DFT results

[HSE12s] Ti2SiAs3 (space group P-4m2), neutral As vacancy (8-fold site), 48-atom cell: average DOS within approximately ±0.4 eV of the Fermi level = 0.286 states/eV per atom
[optB88-vdW] tetragonal Ag2AuGeSe4 (space group #82), substitutional Sb impurity at the Ag site (Sb_Ag) (site 2 of 2), 1 in every 8 substituted: average DOS within approximately ±0.4 eV of the Fermi level = 0.447 states/eV per atom
[r2SCAN] tetragonal UAsS (space group #129), neutral missing As atom (v_As), 24-atom simulation cell: average DOS within approximately ±0.4 eV of the Fermi level = 0.815 states/eV per atom, spin polarisation near the Fermi level = 81.29 %, largest local spin magnetic moment μ_spin = 2.597 Bohr magnetons
[rVV10] tetragonal SnNi2Pd (space group #123), substitutional In impurity at the Sn site (In_Sn), 25% In substitution: average DOS within approximately ±0.4 eV of the Fermi level = 0.930 states/eV per atom
[HISS] tetragonal Cu3PdLa2Ge4 (space group #115), neutral Pd antisite on the Cu site (Pd_Cu) (5-fold site), 30-atom simulation cell: average DOS within approximately ±0.4 eV of the Fermi level = 0.339 states/eV per atom
[optB88-vdW] tetragonal Ga8Pd4Y (space group #139), substitutional Sn impurity at the Ga site (Sn_Ga) (14-fold site), 12.5% Sn substitution: average DOS within approximately ±0.4 eV of the Fermi level = 0.356 states/eV per atom
[r2SCAN+SOC] Bi3S4 (space group R-3m), I substituting for S (3-fold site), 1 in 16: average DOS within approximately ±0.4 eV of the Fermi level = 0.326 states/eV per atom
[vdW-DF3-opt1] tetragonal Zn4TiZr5 (space group #123): average DOS within approximately ±0.4 eV of the Fermi level = 0.865 states/eV per atom
[HSE06] orthorhombic CuCa2O3 (space group #71): average DOS within approximately ±0.4 eV of the Fermi level = 0.089 states/eV per atom
[PBEsol] tetragonal Pd3Fe (space group #139), neutral Pd antisite on the Fe site (Pd_Fe), 32-atom simulation cell: average DOS within approximately ±0.4 eV of the Fermi level = 0.961 states/eV per atom, spin polarisation near the Fermi level = -28.38 %, total magnetization of the cell = 29.34 Bohr magnetons, largest local spin magnetic moment μ_spin = 3.312 Bohr magnetons
[PBEsol] tetragonal Ga2Cu2NiPdZr2 (space group #115), neutral missing Ni atom (v_Ni), 32-atom simulation cell: average DOS within approximately ±0.4 eV of the Fermi level = 0.453 states/eV per atom
[HSE06] CoPtO2 delafossite, substitutional Si impurity at the Co site (Si_Co), 1 in every 7 substituted: average DOS within approximately ±0.4 eV of the Fermi level = 0.265 states/eV per atom
[HSEsol] tetragonal AlPtMo6 (space group #115): average DOS within approximately ±0.4 eV of the Fermi level = 0.589 states/eV per atom
[rev-vdW-DF2] monoclinic Ni3Pt4CoSi8 (space group #6), substitutional Zn impurity at the Pt site (Zn_Pt) (site 1 of 4), 1 in every 8 substituted: average DOS within approximately ±0.4 eV of the Fermi level = 0.289 states/eV per atom
[optB88-vdW] tetragonal NiLa2N2 (space group #139), neutral missing Ni atom (v_Ni), 25-atom simulation cell: average DOS within approximately ±0.4 eV of the Fermi level = 0.409 states/eV per atom
[PBEsol] MgZr2In (space group P4/mmm): average DOS within approximately ±0.4 eV of the Fermi level = 0.823 states/eV per atom
[PBEsol] trigonal GaCu2Ni3 (space group #164): average DOS within approximately ±0.4 eV of the Fermi level = 0.510 states/eV per atom
[HSE06] tetragonal SnRh2Y (space group #123), substitutional Zn impurity at the Sn site (Zn_Sn), 1 in every 8 substituted: average DOS within approximately ±0.4 eV of the Fermi level = 0.367 states/eV per atom
[r2SCAN] BaAgBi (space group P-6m2), neutral Kr interstitial, 24-atom cell: average DOS within approximately ±0.4 eV of the Fermi level = 0.167 states/eV per atom
[SG4] tetragonal Al3Cu3NbTa (space group #99), substitutional Au impurity at the Cu site (Au_Cu) (next to 2 Al, 6 Cu, 2 Nb and 2 Ta), 1 in every 12 substituted: average DOS within approximately ±0.4 eV of the Fermi level = 0.553 states/eV per atom
[SOGGA] La2Pd5Zn2 (space group P4/mmm), neutral Zn interstitial, 36-atom cell: average DOS within approximately ±0.4 eV of the Fermi level = 0.414 states/eV per atom
[r2SCAN+D3(BJ)] triclinic Sn3TiS5Se3 (space group #1), neutral missing S atom (v_S) (site 5 of 5), 24-atom simulation cell: average DOS within approximately ±0.4 eV of the Fermi level = 0.127 states/eV per atom
[PBEsol] trigonal Co2FeHf3 (space group #164), neutral Co antisite on the Hf site (Co_Hf) (next to 4 Co and 4 Fe), 36-atom simulation cell: average DOS within approximately ±0.4 eV of the Fermi level = 0.779 states/eV per atom, spin polarisation near the Fermi level = 1.11 %, total magnetization of the cell = 11.07 Bohr magnetons, largest local spin magnetic moment μ_spin = 1.321 Bohr magnetons
[OFR2] Pd2SnSe3 (space group P-3m1): average DOS within approximately ±0.4 eV of the Fermi level = 0.504 states/eV per atom